Computed values

HSE gives SrCaPt2Al6 (Amm2) a calculated VBM–CBM gap of 0.0 eV.